We ran EAM (force field) on Cu10Au5Ag (Immm, #71) and found that its B_0 is 119 GPa.
We ran vdW-DF-cx on V2Ti2ZrN5 (I4/mmm, #139) and found that its near-Fermi-level density of states (DOS, window half-width ≈ 0.2 eV) is 0.570 states/eV per atom.
We ran DFT (r2SCAN) on Zn2GaNO2 (Cmc21) and found that its enthalpy of formation is -1.29 eV per atom.
We ran DFT (r2SCAN) on Pd3Pt3Pb14 (R3m) and found that its atomic volume is 25.4 Å³ per atom.
We ran DFT (PBEsol) on the (0 1 0) surface plane of Ni2Zr3Si4 (C2/m, #12) (t_film = 7.8 Å) and found that its workfunction is 4.40 eV.
We ran DFT (PBEsol) on V_In⁰ in In2Ni2Mg3 (R-3m, #166) (28-atom supercell, referenced to the pure elements) and found that its E_f is 1.90 eV.
When the (1 0 0) surface plane of TaTiScO6 (P42nm, #102) (t_film = 4.7 Å) is calculated with LDA+U, the valence band maximum below the vacuum level is 7.93 eV.
We ran DFT (PBEsol) on a (001)-oriented slab of BiSnPt2 (film thickness ca. 15 Å, Miller–Bravais indices {10-10} in the hexagonal parent, P substitution at the outermost Bi positions) (remark: doubtful) and found that its near-Fermi-level density of states (DOS, window half-width ≈ 0.2 eV) is 0.578 states/eV per atom.